First-principles data

[DFT-r2SCAN] amorphous InGaZnO4 of low density (4.75 g/cm³), Zn atom (neighbours O at 1.88, 1.91 and 1.95 Å; nearest metal Ga at 2.97 Å; 4.56 Å from the defect) at an O vacancy (charge +1; the missing O was bonded to 1 In, 2 Ga and 1 Zn; nearest metals Ga at 1.9 Å, Ga at 2.1 Å, In at 2.3 Å, Zn at 2.5 Å and Ga at 2.9 Å) (remark: a learned potential made the glass; this form is never the stable one in HSE06): net s spin on the atom (in its PAW sphere) = 0.006 electrons, net p spin on the atom (in its PAW sphere) = 0.004 electrons, net d spin on the atom (in its PAW sphere) = 0.002 electrons